Task: estimate the rev-vdW-DF2 result for the band of the bend of SiH bonded to three Si (4 modes per cell) at the reacting site before the step BH3(g) + H* → BH2* + H2(g) (at a surface Si atom) on hydrogen-covered 2×1 silicon (001) surface (2.4 nm² per periodic cell).
Answer: intensity-weighted harmonic frequency ΣI_iω_i/ΣI_i 599 cm⁻¹

Task: estimate the rev-vdW-DF2 result for the band of the N-H stretch of NH bonded to two Si (3 modes per cell) on amorphous Si3N4 with 4.3 F and 4.3 NH per nm² (1.2 nm² per periodic cell) (remark: such values missed their lab check in r2SCAN+rVV10; one small patch, and a learned potential made the glass).
Answer: intensity-weighted harmonic frequency ΣI_iω_i/ΣI_i 3441 cm⁻¹

Q: What does rev-vdW-DF2 give for the band of the torsion of OH bonded to Si (mixed with the motion of the slab's own bonds; one mode per cell) at the reacting site after the step O-H* + SiMe3Cl → O-SiMe3* + HCl on amorphous SiO2 with a surface OH density of 4.1 nm⁻² (1.5 nm² per periodic cell) (remark: such values missed their lab check in r2SCAN+rVV10; one small patch, and a learned potential made the glass; the product may have lower forms; less sure, as it couples to atoms that were held)?
A: The harm. freq. is 745 cm⁻¹.

Q: What does DFT (r2SCAN) give for Ba on Hf's site next to C on O's site in monoclinic HfO2 (P21/c) (charge +2, at a 3-fold site of O, C1 symmetry, local vibrational mode: the 2nd highest of 3, mainly a stretch of O-C) (remark: its lab check passed, but had no case like this; the structure may be metastable in r2SCAN)?
A: The harm. freq. is 1173 cm⁻¹, the harmonic LVM frequency (defect carbon as ¹³C instead of ¹²C) is 1142 cm⁻¹ and the harmonic vibrational frequency with ¹⁸O substituted for ¹⁶O at an O site 1.33 Å from the defect C atom is 1155 cm⁻¹.

Q: What does RPBE at r²SCAN's lattice give for Be on Ga's site in zinc-blende GaAs (F-43m) (charge -1, Td symmetry, local vibrational mode: the only one, 3-fold degenerate)?
A: The vibrational wavenumber in the harmonic approximation using a cell with 64 sites and a single k point is 491 cm⁻¹.

Q: What does PBEsol at r²SCAN's lattice give for the Mg_Al–C_Al center in alpha-aluminum oxide (R-3c, #167) (charge 0, C1 symmetry, local vibrational mode: the highest of 3, mainly a stretch of O-C) (remark: its lab check passed, but had no case like this)?
A: The harm. freq. is 1464 cm⁻¹.

Task: estimate the DFT (r2SCAN) result for the H_i–H_i center in gallium nitride (GaN) (charge 0, C3v symmetry, local vibrational mode: the highest of 3, mainly a stretch of H-H).
Answer: harm. freq. 4430 cm⁻¹ and harmonic wavenumber with deuterium substituted for both of the defect's hydrogen atoms 3134 cm⁻¹

Task: estimate the ωB97X-D3(BJ) result for gaseous AlH(OH)⁻ (singlet, anion of: hydrido(hydroxo)aluminium).
Answer: ω_1 (harmonic, 6 modes in ascending order) 504 cm⁻¹, ω_2 (harmonic, 6 modes in ascending order) 569 cm⁻¹, ω_3 (harmonic, 6 modes in ascending order) 649 cm⁻¹, ω_4 (harmonic, 6 modes in ascending order) 798 cm⁻¹, ω_5 (harmonic, 6 modes in ascending order) 1307 cm⁻¹ and ω_6 (harmonic, 6 modes in ascending order) 3907 cm⁻¹

Q: What does ωB97X-D3(BJ) give for gaseous Y(NH2)⁺ (doublet, cation of: amidoyttrium)?
A: The ω_1 (harmonic, 6 modes in ascending order) is 388 cm⁻¹, the ω_2 (harmonic, 6 modes in ascending order) is 615 cm⁻¹, the ω_3 (harmonic, 6 modes in ascending order) is 676 cm⁻¹, the ω_4 (harmonic, 6 modes in ascending order) is 1537 cm⁻¹, the ω_5 (harmonic, 6 modes in ascending order) is 3516 cm⁻¹ and the ω_6 (harmonic, 6 modes in ascending order) is 3597 cm⁻¹.

Q: What does DFT (r2SCAN) give for the O_i–Ga_Si center in 4H-silicon carbide (P6_3mc, #186) (4H polytype, charge +1, Cs symmetry, local vibrational mode: the 3rd highest of 3, mainly a stretch of Si-O, in a phonon gap) (remark: its lab check passed, but had no case like this)?
A: The harm. freq. is 704 cm⁻¹, the harmonic vibrational frequency with ¹⁸O substituted for ¹⁶O at the defect O atom is 693 cm⁻¹ and the ω_harm (²⁸Si → ³⁰Si at one Si 1.69 Å from defect O) is 699 cm⁻¹.